Calculated properties

## CF$_2$ adsorbed on F-terminated Si(111), with one F on each top Si atom, undissociated, 0.87 molecules/nm²
r²SCAN+rVV10 results
remark: not checked against measurements; an idealized termination; at best metastable, as a reacted form is lower in r2SCAN+rVV10
adsorption energy (negative if bound): -0.24 eV

## wurtzite ZnO with Cd on 8.33% of the cation sites, (0001) film at -2% biaxial strain, one quasi-random Zn44Cd4O48 cell
r2SCAN meta-GGA results
remark: not checked against measurements
clamped static relative permittivity perpendicular to the c axis: 8.84
static dielectric constant parallel to c at constant strain, ε$_∥$^S: 9.57

## Si on Sn's site in free-standing monolayer SnSe (puckered)
r²SCAN+rVV10 results
remark: one charge is never the lowest in HSE06 (negative U); such values missed their lab check
transition level ε(+/0) measured from the VBM: 0.04 eV
transition level ε(+/0) measured down from the CBM: 1.35 eV
ε(+1/0) − E$_{vac}$: -4.61 eV

## aqueous cleavage of the Ge-Ge bond of Ge(OH)-Ge at a corner of a ten-atom cage cut from germanium and capped with H, as on a (111) face (a cluster model of germanium) by water, +3 explicit H2O, pure H2O, direct, no adduct, not the lowest path found
ωB97M-V/SMD//B3LYP-D4 results
remark: this method missed its lab check; rough, as a constrained structure stands in for a saddle; ωB97M-V's barriers for Ge and SiGe are far above those from measured etch rates
Gibbs free energy of activation ΔG‡ at 25 °C for the greatest climb from the reactants or any previously reached minimum: 141.2 kJ/mol

## non-crystalline In-Ga oxide of metal composition In:Ga = 1:5, O atom (bonded to 1 In and 2 Ga; 2.92 Å from the defect) at an O vacancy (charge +2; the missing O was bonded to 1 In and 2 Ga; nearest metals Ga at 2.1 Å, Ga at 2.3 Å, In at 2.4 Å, Ga at 3.1 Å and Ga at 3.2 Å)
HSE06 on r²SCAN geometries results
remark: such values missed their lab check; a learned potential made the glass; includes a lasting rearrangement of the glass; the sign means little, as η is near 1
NQCC C_Q for ¹⁷O: 5.71 MHz

## C at an interstitial site near the interface of nitrided SiO$_2$ on 4H-SiC(11-20), 0.9 Å into the 4H-SiC from interface 2, bonded to 1 O at charge +2, bonded to 1 N + 3 Si at charge -2, Fermi level at the VBM of 4H-SiC, against graphite
HSE06 hybrid DFT results
remark: one site in one model; not checked against measurements
ΔE$_f$, charge state +1: 4.04 eV
ΔE$_f$, charge state 0: 5.06 eV
ΔE$_f$, charge state -1: 7.90 eV

## Al(C$_2$H$_5$)$_3$/Al$_3$Ta(110) (Al termination, CH$_3$O precoverage 8.6 nm⁻²), slab cell with a surface area of 1.4 nm²
r²SCAN+rVV10//rev-vdW-DF2 results
remark: the same calculation in rev-vdW-DF2 missed its lab check on clean surfaces; an adsorbed state may be short-lived; it may split as it lands; the layer has a lower arrangement that the search missed; it binds differently on the clean surface
ΔΔE_ads vs. clean surface (positive = weaker binding): 0.93 eV

## amorphous In-Ga-Zn oxide (In:Ga:Zn = 2:1:2), O atom (bonded to 3 In and 1 Zn; 3.16 Å from the defect) at an O vacancy holding one H (charge +1; as H on metal; the missing O was bonded to 2 In and 1 Zn; nearest metals In at 2.0 Å, Zn at 2.1 Å, In at 2.1 Å, Zn at 2.9 Å and Ga at 3.6 Å)
r2SCAN meta-GGA results
remark: such values missed their lab check; a learned potential made the glass
NQCC C_Q for ¹⁷O: 2.22 MHz
EFG asymmetry parameter η: 0.75

## fluorinated monoclinic HfO$_2$(-111) with a surface F density of 18.3 × 10¹⁴ cm⁻², C atom (bonded to N and 2 C; one of 2 alike) of intact adsorbed benzotriazole, adsorption density 0.76 nm⁻²
HSE06 ΔSCF on r²SCAN+rVV10 geometries results
remark: its lab check passed, but had no case like this; the surface is metastable, as it has a lower form; a bond of the surface opens
C 1s core ionization energy (relative to the vacuum level of the surface with no adsorbate, calibrated using one experimental peak): 292.84 eV

## shorted capacitor of polar (Pca21) Hf0.5Zr0.5O2 (001) on Ti-ended TiN(111) and under Mo(110), 8 cation planes thick, ordered alloy, rock-salt TiN and bcc Mo strained to fit the film, abrupt single-domain model, polarization counted from cubic fluorite, polarized toward the top interface
LDA on r²SCAN+rVV10 geometries results
remark: not checked against measurements
internal electric field along the film normal (positive along the polarization): 3.1 MV/cm

## the aqueous cleavage of the Si-N bond of SiF3-N(SiH3)2 (a cluster model of silicon nitride) by H3PO4, 4 further explicit waters, etchant at 1 mol/L, associative path
ωB97M-V/C-PCM//B3LYP-D4 results
remark: this method missed its lab check; the change with temperature is unreliable; ωB97M-V's Si-N barriers are far below those from measured etch rates
log10 of the Eyring rate constant per bond (s⁻¹) at 80 °C and 1 M etchant: 4.8
log10 of the Eyring rate constant per bond (s⁻¹) at 160 °C and 1 M etchant: 4.3

## non-crystalline Ga-Zn oxide of metal composition Ga:Zn = 1:5, O atom (neighbours Ga at 1.92 Å (which has 3 O), Zn at 1.92 Å (4 O), Zn at 2.11 Å (4 O), Zn at 2.16 Å (5 O); 2.72 Å from the defect) at an O vacancy holding one H (charge -1; as H on metal; the missing O was bonded to 1 Ga and 2 Zn; nearest metals Ga at 1.5 Å, Zn at 1.5 Å, Zn at 1.9 Å, Zn at 3.1 Å and Zn at 3.2 Å)
LAK ΔSCF on r²SCAN geometries results
remark: not checked against measurements; a learned potential made the glass; it may ionize in a larger cell; metals trap two of the electrons, and in HSE06 such forms are almost never as stable as charge +1; without the cell's charged background, about 0.2 eV higher per unit of positive charge
E$_B$(O 1s) − ⟨E$_B$(O 1s, defect-free film)⟩: -0.43 eV

## the gas-phase protolysis MoHCp(CO)3 + HCl → MoCpCl(CO)3 + H2
transition-state theory with Eckart tunneling on ωB97M-V//ωB97X-D3(BJ) results
remark: this method missed its lab check on rates
decadic logarithm of the fraction of reactive collisions in the infinite-pressure limit at 100 °C: -23.6
decadic logarithm of the fraction of reactive collisions in the infinite-pressure limit at 200 °C: -19.4
decadic logarithm of the fraction of reactive collisions in the infinite-pressure limit at 300 °C: -16.6
decadic logarithm of the fraction of reactive collisions in the infinite-pressure limit at 400 °C: -14.6

## 4H-SiC (space group P63mc), Ti on Si's site next to interstitial C, 4H polytype, charge +2, on the Si site with 4 C at 1.88 to 1.89 Å and the C site with 4 Si at 1.89 Å, atom: Ti with 6 C at 1.98 to 2.80 Å and 3 Si at 2.62 to 2.64 Å, part of the defect
HSE06 ΔSCF on r²SCAN geometries results
remark: such values missed their lab check, which had only other elements
Ti 2p BE shift referenced to the titanium-on-silicon defect with charge 0: 0.69 eV

## shorted Ir(110)/t-Hf$_{0.5}$Zr$_{0.5}$O$_2$(100) (P42/nmc)/Ir(110) capacitor, 8 cation planes thick, ordered alloy, clamped to the polar phase's lattice, pseudocubic indices, fourfold axis in the plane along the polar phase's long axis, fcc Ir strained to fit the film, abrupt single-domain model, at the narrower of its two interfaces
r²SCAN+rVV10 results
remark: not checked against measurements; the film reconstructed here
surface density of contacts between the film's O and the electrode's Ir: 7.6 per nm²
closest O(film)···Ir(electrode) contact: 2.00 Å
⟨d⟩ of O(film)–Ir(electrode) contacts: 2.03 Å
surface density of contacts between the film's Zr and the electrode's Ir: 8.8 per nm²
closest Zr(film)···Ir(electrode) contact: 2.72 Å
⟨d⟩ of Zr(film)–Ir(electrode) contacts: 3.22 Å

## tantalum heminitride (space group #162), $\mathrm{Ge_{N}}$ defect, most stable of the symmetry-inequivalent sites
optB86b-vdW on r²SCAN geometries results
remark: not checked against measurements
solution energy of Ge relative to bulk Ge and N$_2$: 6.19 eV

## first intermediate in the aqueous cleavage of the W-O bond of WO2(OH)-OWO2OH (a cluster model of WO3) by oxalic acid, 3 further explicit waters, etchant at 1 mol/L, a path on which the metal first binds the new group; at this point: with the bond whole and a new group other than water on the metal
ωB97M-V/SMD//B3LYP-D4 results
W(central)–O(leaving) Wiberg index: 0.69
net atomic charge of the tungsten centre from intrinsic atomic orbitals: 2.12 e
IAO charge on the leaving O: -0.81 e

## Cu(CH3N(CH3)CH2C(CH3)O)(dmap) adsorbed on Al/Cu-terminated θ-CuAl2(101), dmap: 1-dimethylamino-2-propoxide
r²SCAN+rVV10//rev-vdW-DF2 results
remark: the same calculation in rev-vdW-DF2 missed its lab check; a bond is so stretched that an adsorbate may be little more than its pieces
formation energy relative to Cu(s), CH$_4$(g), H$_2$O(g), NH$_3$(g) and H$_2$(g): 8.32 eV

## product complex of the gas-phase abstraction Ti(CH3CH(CH3)O)4 + OH → Ti(CH3CH(CH3)O)3(CH3C(CH3)O) + H2O, S = 1/2
ωB97M-V//ωB97X-D3(BJ) results
remark: not checked against measurements
H − H(separated reactants) at 298 K: -141.1 kJ/mol

## amorphous Al2O3 with 7.2 OH per nm², C atom (bonded to 2 H, N and C; one of 4 alike) of intact adsorbed SiH2(NEt2)2, coverage 0.45 per nm²
r²SCAN ΔSCF on r²SCAN+rVV10 geometries results
remark: not checked against measurements; one small patch, and a learned potential made the glass; the surface is metastable, as it has a lower form
C 1s binding energy shift relative to the C bonded to 2 H, N and C in SiH2(NEt2)2 vapor: -0.11 eV
initial-state part of the C 1s shift (relative to C bonded to 2 H, N and C in gaseous SiH2(NEt2)2): 0.79 eV
final-state (screening) part of the C 1s shift (relative to C bonded to 2 H, N and C in gaseous SiH2(NEt2)2): -0.90 eV

## gas-phase dissociative electron attachment e⁻ + RuH(iPr-amd)(CO)2 → Ru(iPr-amd)(CO)2 + H⁻, iPr-amd: N,N'-diisopropylacetamidinato
ωB97M-V//ωB97X-D3(BJ) results
remark: not checked against measurements
reaction threshold energy from thermochemistry at 0 K: 2.04 eV

## polar orthorhombic (Pca21) HfO2 with La on 6.25% of the cation sites and H on 3.12% of the anion sites, stress-free, one quasi-random Hf30La2O62H2 cell, single domain, axis 1 the long one and 3 along the polarization as counted from fluorite
DFT (PBEsol) results
remark: not checked against measurements
piezo coefficient d33: -2.3 pm/V
piezo coefficient d31: -3.0 pm/V
piezo coefficient d32: -1.7 pm/V
piezo coefficient d15: -3.0 pm/V
piezo coefficient d24: 6.7 pm/V
effective piezoelectric coefficient d33,f of a clamped film along c: -3.86 pm/V

## glassy Ga$_2$O$_3$, O atom (bonded to 3 Ga at 1.85 to 2.02 Å), quenched structure 8, no defects
r²SCAN with semicore states results
remark: such values missed their lab check; a learned potential made the glass
NQCC C_Q for ¹⁷O: 6.50 MHz

## amorphous In-Zn oxide (In:Zn = 2:1), O atom (bonded to 3 In and 1 Zn; 3.57 Å from the defect) at interstitial H (charge -1; as a hydroxyl; nearest metals Zn at 2.4 Å, In at 2.5 Å, Zn at 2.6 Å, In at 2.8 Å and In at 3.1 Å)
LAK on r²SCAN geometries results
remark: such values missed their lab check; a learned potential made the glass; metals trap two of the electrons, and in HSE06 such forms are almost never as stable as charge +1; includes a lasting rearrangement of the glass; the sign means little, as η is near 1
NQCC C_Q for ¹⁷O: -2.26 MHz

## monoclinic zirconium oxide, ($\mathrm{Nb_{Zr}}$ + $\mathrm{F_{i}}$) complex, charge -2, spin 1, about C1 symmetry, nucleus: Nb with 7 O at 2.07 to 2.35 Å, part of the defect and with the most spin
DD-PBE0 on HSE06 geometries results
remark: transition-metal guests' couplings missed their lab check; the orbital term is left out, and may be large
dipolar ⁹³Nb hyperfine coupling T (A∥ = A$_{iso}$ + 2T): 18.3 MHz

## wurtzite GaN with Zn on 8.33% of the cation sites and Hf on 8.33% of the cation sites, (0001) film at +2% biaxial strain, one quasi-random Ga40Zn4Hf4N48 cell, lowest unconstrained path found for polarization reversal in 48 formula units
r²SCAN+rVV10 results
remark: not checked against measurements; a harder search found a lower structure
polarization reversal barrier: 99.6 meV per formula unit

## protonolysis reaction HfF$_4$(g) + H$_2$O$_2$(g) → Hf(OOH)F$_3$(g) + HF(g)
CCSD(T)//ωB97X-D3(BJ) results
remark: the same calculation in ωB97M-V missed its lab check on transition metals' reaction enthalpies
enthalpy of reaction at 298 K: 19.4 kJ/mol

## bulk LaCl3 (space group P63/m), etch reaction LaCl3(s) + 3 iPrOH(g) → La(OiPr)3(g) + 3 HCl(g)
RPBE//r²SCAN+rVV10 results
remark: only r2SCAN+rVV10 has a lab check's verdict
ΔE$_{rxn}$ per atom removed (overall reaction): 3.31 eV

## glassy In$_2$O$_3$, O atom (neighbours In at 2.01 Å (which has 5 O), In at 2.08 Å (5 O), In at 2.09 Å (5 O); 2.44 Å from the defect) at an O vacancy (charge +2; the missing O was bonded to 3 In; nearest metals In at 2.1 Å, In at 2.2 Å, In at 2.4 Å, In at 2.8 Å and In at 3.3 Å)
HSE06 ΔSCF on r²SCAN geometries results
remark: not checked against measurements; a learned potential made the glass; without the cell's charged background, about 0.2 eV higher per unit of positive charge
E$_B$(O 1s) − ⟨E$_B$(O 1s, defect-free film)⟩: 0.21 eV

## ordered Ga$_{0.125}$Al$_{0.875}$N (space group #8), $\mathrm{Pd_{i}}$ defect, alloy with ordered site occupancies
HSE06 hybrid DFT results
remark: a lower state may be missing; less sure for a partly filled d or f shell; the host's gap may be too narrow; this method missed its lab check
transition level ε(2+/+) measured from the VBM: 1.35 eV
transition level ε(2+/+) measured down from the CBM: 3.88 eV

## amorphous In-Ga-Zn-O (In:Ga:Zn = 2:3:1), O atom (bonded to 2 Ga and 1 Zn; 3.76 Å from the defect) at interstitial H (charge -1; as a hydroxyl; nearest metals Zn at 2.3 Å, Zn at 2.4 Å, In at 2.6 Å, Ga at 2.6 Å and Ga at 2.7 Å)
HSE06 on r²SCAN geometries results
remark: such values missed their lab check; a learned potential made the glass; metals trap two of the electrons, and in HSE06 such forms are almost never as stable as charge +1; includes a lasting rearrangement of the glass; the sign means little, as η is near 1
NQCC C_Q for ¹⁷O: 6.26 MHz

## hydroxylated wurtzite ZnO(0001), with 5.6 bridging OH per nm², surface Zn atom (bonded to 3 O, and to Cl of the adsorbate; 1.4 Å below the adsorbate-free surface's top heavy atom; one of 2 alike) beside reacted HCl (split into Cl (on Zn) and H (on O)), coverage 0.92 per nm²
r²SCAN+rVV10 results
remark: the slab has an unscreened polarization field; other products may be lower
shortest Zn-O bond distance: 1.92 Å
longest Zn–O bond length: 1.95 Å
interatomic distance of the Zn-Cl bond (substrate to adsorbate): 2.50 Å